First-principles data

rhombohedral Co2Sb3 (space group R-3c, rhombohedral), neutral antimony interstitial (Sb_i), 30-atom cell, Co-rich
functional: PET-OMat-S (machine-learned potential)
formation energy: 2.64 eV

hexagonal Ti5Ge3N (space group P6_3/mcm, hexagonal), neutral vacancy on the nitrogen sublattice (V_N), 36-atom cell, from the pure elements
functional: DFT-r2SCAN
formation energy: 2.85 eV

rhombohedral Mn5Al8, manganese-site magnesium (Mg_Mn) (next to 6 Al and 6 Mn), 1 in 10
functional: r2SCAN+rVV10
remark: doubtful: it includes the strain energy of another functional's geometry
substitution energy: 0.86 eV

hexagonal Ti2Co3Si(10-10) surface (space group P6_3/mmc, hexagonal), 4.1 Å film
functional: DFT-PBEsol
work function: 4.18 eV

orthorhombic K3NbO2S2 (space group Fmm2, orthorhombic)
functional: DFT-PBEsol
mean electron effective mass: 1.16 m_e

tetragonal Ru4FeIr4 (space group I4/mmm, tetragonal)
functional: DFT-HSE06
density of states within about 0.2 eV of the Fermi level: 0.760 states/eV per atom
spin polarisation near the Fermi level: -19.41 %
largest spin moment on one atom: 3.497 μB

orthorhombic Pb2CdTe3 (space group Immm, orthorhombic)
functional: DFT-HSE06
volume: 32.4 Å³/atom

MgHfBi (space group I4/mmm), Cd substituting for Mg, 25% Cd
functional: DFT-r2SCAN
density of states within about 0.4 eV of the Fermi level: 0.411 states/eV per atom

trigonal Fe2Co (space group P-3m1, trigonal), cobalt-site gallium (Ga_Co), 1 in 9
functional: BEEF-vdW
density of states within about 0.4 eV of the Fermi level: 0.711 states/eV per atom
spin polarisation near the Fermi level: -37.26 %
net spin moment of the cell: 58.31 μB
largest spin moment on one atom: 2.540 μB

SrMg2Ag4 (space group I4/mmm), (100) surface, 14.3 Å film
functional: HISS
work function: 3.78 eV

monoclinic Pt4S3Se5 (space group Pm, monoclinic)
functional: DFT (LDA)
remark: doubtful: it includes the strain energy of another functional's geometry
formation energy: -0.45 eV/atom

GaSe, neutral Ga vacancy in a sheet, 36-atom cell
functional: DFT-r2SCAN
remark: doubtful
net spin moment of the cell: 0.499 μB
largest spin moment on one atom: 0.015 μB

cubic MgZrIrAl(110) surface (space group F-43m, cubic), 9.0 Å film
functional: DFT-r2SCAN
surface energy: 1.65 J/m2

trigonal La3CuAl3Si2 (space group P31m, trigonal), silicon-site indium (In_Si), 1 in 6
functional: DFT-r2SCAN
lattice constant a: 7.304 Å
lattice constant c: 4.416 Å
mean distance from the doped site to its 9 nearest neighbours: 3.123 Å
change in volume per atom: 2.401 %

monoclinic TiSi7C8 (space group Cm, monoclinic), carbon-site nitrogen (N_C) (site 6 of 8), 1 in 16
functional: DFT-r2SCAN
lattice constant a: 21.20 Å
lattice constant b: 3.088 Å
lattice constant c: 5.363 Å
mean distance from the doped site to its 4 nearest neighbours: 1.925 Å
change in volume per atom: -0.569 %

orthorhombic Ca2NiCuSn4(010) surface (space group Amm2, orthorhombic), 6.5 Å film
functional: DFT (LDA)
remark: doubtful: it includes the strain energy of another functional's geometry
surface energy: 0.90 J/m2

CoNiCu3 (space group I4mm)
functional: PET-OMat-S (machine-learned potential)
remark: without LO-TO splitting
highest zone-center phonon frequency: 274 cm-1

tetragonal GaAl2N3 (space group P4/nmm, tetragonal), neutral aluminum-on-gallium antisite defect (Al_Ga), 48-atom cell, from the pure elements
functional: DFT-HSE06
remark: doubtful: it includes the strain energy of another functional's geometry
formation energy: -2.56 eV

Mg8N4H3F (space group R-3m)
functional: DFT-HSE06
remark: doubtful: the cell and its end members may not have kept one structure
energy of mixing from Mg2NF and Mg2NH in the Fd-3m structure: 3.775 meV/atom

tetragonal Mg3ZnO4(100) surface (space group P4/nmm, tetragonal), 7.5 Å film
functional: PBEsol+D3(BJ)
ionization energy: 4.10 eV

tetragonal CaZrNbVO8 (space group I-4m2, tetragonal)
functional: DFT-PBEsol
static dielectric constant: 17.2

rhombohedral ScAgTe2(11-20) surface (space group R3m, rhombohedral), 6.3 Å film
functional: HISS+SOC
computed band gap: 1.92 eV

monoclinic Sr2Ca2Au (space group C2/m, monoclinic), neutral vacancy on the calcium sublattice (V_Ca) (site 2 of 2), 30-atom cell
functional: DFT-PBEsol
remark: doubtful: a label or description may not fit the structure that was computed
density of states within about 0.4 eV of the Fermi level: 1.012 states/eV per atom

tetragonal AgCd2GaO4(100) surface (space group I-42m, tetragonal), 10.2 Å film
functional: DFT-r2SCAN
mean distance to the nearest neighbour: 1.967 Å
distance between the film's outermost nuclei: 9.651 Å
shortest distance between two atoms: 1.803 Å